Simulation summary

Task: estimate the DD-PBE0 on HSE06 geometries result for a substitutional chromium atom in diamond cubic Si (Fd-3m) (charge 0, spin 1, about Td symmetry, nucleus: Si with 4 Si at 2.35 to 2.36 Å, 5.95 Å from the atom with the most spin, mean of 12 alike) (remark: may be spin-contaminated).
Answer: net spin on the atom (in its Voronoi cell) -0.013 electrons